{"formula": "BaZrO3 (perovskite) with vacancy concentrations of 1/8 V_Zr and 2/8 V_O per formula unit", "case": "min-energy config. found, stress = 0, SG Pm, axes a_pc ≤ b_pc ≤ c_pc", "xc": "DFT-PBEsol", "remark": "not checked against measurements; its symmetry isn't settled", "unit-cell edge length a [Å]": 4.147, "cell length b [Å]": 4.152, "c [Å]": 4.214, "V per formula unit [Å³]": 72.56, "average M–X–M angle between connected octahedra [deg]": 167.4, "maximum deviation of the cell angles from 90° [deg]": 0.4}
{"formula": "gas-phase reaction Ga(C2H5)2(CH3O) + CH3OH → Ga(C2H5)(CH3O)2 + C2H6", "xc": "transition-state theory with Eckart tunneling on r2SCAN-D4//ωB97X-D3(BJ)", "remark": "the same calculation in ωB97M-V missed its lab check on rates", "log10 of the high-pressure-limit rate constant (cm³ molecule⁻¹ s⁻¹) at 100 °C": -19.0, "log10 of the high-pressure-limit rate constant (cm³ molecule⁻¹ s⁻¹) at 200 °C": -18.2, "log10 of the high-pressure-limit rate constant (cm³ molecule⁻¹ s⁻¹) at 300 °C": -17.6, "log10 of the high-pressure-limit rate constant (cm³ molecule⁻¹ s⁻¹) at 400 °C": -17.1}
{"formula": "wurtzite GaN", "sg": "P63mc", "case": "Mg on Ga's site next to P on N's site, charge 0, spin 1/2, about C3v symmetry, nucleus: Ga with 4 N at 1.91 to 1.96 Å, 3.74 Å from the atom with the most spin, mean of 6 alike", "xc": "DFT-HSE06", "C_Q(⁶⁹Ga) [MHz]": -11.1, "asymmetry of the EFG tensor": 0.63, "N↑ − N↓ in the atom's Voronoi cell [electrons]": -0.001, "site-projected net spin of p character (PAW sphere) [electrons]": -0.001}
{"formula": "Pt/Hf(0001) (single adatom, B step, triangular microfacet)", "xc": "transition-state theory on RPBE with PBEsol's prefactor", "remark": "the same calculation in r2SCAN+rVV10 missed its lab check on barriers; the program warned about an electronic state", "step-edge diffusion hop rate per path along the lower side of the step at 25 °C [s⁻¹]": 3.4e+08, "step-edge diffusion hop rate per path along the lower side of the step at 100 °C [s⁻¹]": 1.8e+09, "step-edge diffusion hop rate per path along the lower side of the step at 250 °C [s⁻¹]": 1.2e+10, "step-edge diffusion hop rate per path along the lower side of the step at 400 °C [s⁻¹]": 3.3e+10}
{"formula": "gas-phase protolysis Ru(Me-amd)2(CO)2 + H2O2 → Ru(Me-amd)(OOH)(CO)2 + HMe-amd", "case": "HMe-amd: N,N'-dimethylacetamidine, Me-amd: N,N'-dimethylacetamidinate", "xc": "ωB97X-D3(BJ)", "Δ_rS(298 K, 1 bar) [J/(mol K)]": 16.8, "change in zero-point energy on reaction [kJ mol⁻¹]": 5.5}
{"formula": "non-crystalline Al3O3N", "case": "reaction Al-O + H2 → Al-H + H-O of one molecule with one Al-O bond, at one 1.78 Å bond picked for a low product, with the attacked Al bonded to 4 O and 1 N, and the leaving O to 3 Al at angles of 131° and 134° to the bond, at the transition state", "xc": "r2SCAN+rVV10", "remark": "a learned potential made the glass; other bonds change too; the attacked bond doesn't fully break", "partial charge of the attacked aluminum from Bader analysis [e]": 2.49, "Bader charge q(O) of the leaving atom [e]": -1.47, "net Bader charge on the reacting molecule's attacking H [e]": -0.74, "AIM charge on the hydrogen atom being transferred [e]": 0.54}
{"formula": "Si2N2O", "sg": "Cmc21", "case": "Co migration by the interstitial mechanism, path: the lowest for long-range travel along one line, charge 0", "xc": "DFT-HSE06", "remark": "a rival form or path lies close; the supercell may bias an open shell's anisotropy; not checked against measurements", "dE_m/dε for in-plane biaxial strain, (001) plane (ε > 0 in tension) [meV/%]": -13, "strain derivative of the migration barrier for uniaxial stress along [100] (tensile strain positive) [meV/%]": -23}
{"formula": "baddeleyite (ZrO2)", "case": "Si–Ta complex (Si_Zr–Ta_Zr), charge 0, spin 1/2, about C1 symmetry, nucleus: O with 1 Si at 1.69 Å and 2 Zr at 2.13 to 2.18 Å, 1.69 Å from the atom with the most spin", "xc": "DFT-HSE06", "remark": "this charge is never the stable one", "site-projected net spin of p character (PAW sphere) [electrons]": 0.037}
{"formula": "In-Zn-O in the amorphous phase (In:Zn at. ratio 1:2)", "case": "Zn atom (bonded to 4 O; 3.17 Å from the defect) at interstitial H (charge -1; as H on metal; nearest metals Zn at 1.9 Å, In at 1.9 Å, Zn at 1.9 Å, Zn at 3.2 Å and Zn at 3.2 Å)", "xc": "DFT-r2SCAN", "remark": "not checked against measurements; a learned potential made the glass; usually not the lowest form at this charge; includes a lasting rearrangement of the glass; without the cell's charged background, about 0.2 eV higher per unit of positive charge; with the core hole its sign may differ", "Zn 1s binding energy shift in the initial-state approximation, relative to the Zn mean in the pristine film [eV]": 0.13, "Zn 1s binding energy shift in the initial-state approximation, relative to the same atom without the defect [eV]": 0.06}
{"formula": "HfN", "sg": "Fm-3m", "case": "free-standing 0.64 nm thick (110) film, 4 atomic layers, 300 K, current along [1-10], by projection on atomic spheres", "xc": "DFT-r2SCAN", "remark": "magnetic here, unlike the bulk, perhaps spuriously; functionals differ widely on its moments", "layer-resolved ballistic conductance fraction (layer 1 from the top, mixed Hf–N plane) [%]": 31.6, "layer-resolved ballistic conductance fraction (layer 2 from the top, mixed Hf–N plane) [%]": 18.4}
{"formula": "AlN", "case": "Ti–H complex (Ti_Al–H_i), charge -1, spin 1/2, about Cs symmetry, nucleus: Al with 4 N at 1.86 to 1.90 Å, 3.13 Å from the atom with the most spin", "xc": "PBEsol on HSE06 geometries", "remark": "the isotropic part lacks core polarization", "isotropic hyperfine parameter a for ²⁷Al [MHz]": 25.0, "b(²⁷Al) = (A_∥ − A_iso)/2 [MHz]": 0.54}
{"formula": "Ru", "sg": "P63/mmc", "case": "cleavage through a sheet of Ta on Ru sites in the (0001) plane, 3.95 Ta per nm² or 1 per 4 primitive cells of the plane, neutral cell, cut between atomic planes 2.13 Å apart", "xc": "DFT-r2SCAN", "remark": "not checked against measurements", "relaxed work of separation W_sep (both surfaces combined) [J/m²]": 5.70}
{"formula": "second intermediate in the aqueous cleavage of the Ge-Si bond of GeH2(OH)-SiH3 (a cluster model of SiGe) by F⁻ with NH4⁺", "case": "3 further explicit waters, etchant at 1 mol/L, its parts already together, associative path; at this point: with the bond broken and a new group on the center", "xc": "ωB97M-V/SMD//B3LYP-D4", "q_IAO(central Ge) [e]": 1.23, "net atomic charge of the leaving Si from IAO population analysis [e]": -0.26, "Wiberg bond index (WBI) for the new Ge-F bond": 0.56}
{"formula": "CrSi2", "sg": "P6222, hexagonal", "case": "C40, tension ∥ [10-10], all other σ_ij = 0", "xc": "DFT-r2SCAN", "transverse strain along [-12-10] at 1% tensile strain [%]": -0.1, "transverse strain along [-12-10] at 2.5% tensile strain [%]": -0.3, "transverse strain along [-12-10] at 5% tensile strain [%]": -0.6, "transverse strain along [-12-10] at 7.5% tensile strain [%]": -0.9, "transverse strain along [-12-10] at 10% tensile strain [%]": -1.3, "transverse strain along [-12-10] at 12.5% tensile strain [%]": -1.6}
{"formula": "the reaction Si3H8* → SiH3SiH2* + SiH3* on Si-terminated tetragonal MoSi2(112) precovered with 5.6 I per nm²", "case": "1.24 nm² cell", "xc": "rev-vdW-DF2", "remark": "not checked against measurements; the surface itself rearranges; the layer rearranges into a higher form than its reference, and a lower one may exist; the search may have missed a lower arrangement of the layer", "ΔE of reaction with adsorbates at infinite separation [eV]": 0.07}
{"formula": "Hf0.5Zr0.5O2 in the tetragonal P42/nmc phase with 6.25% tin substitution on the cation sublattice", "case": "epitaxially strained to the (001) plane of the polar phase at -2% biaxial strain, in its own lowest-energy orientation, single Hf15Zr15Sn2O64 SQS", "xc": "r2SCAN+rVV10", "σ_in-plane, mean (+ tensile, − compressive) [GPa]": -3.7}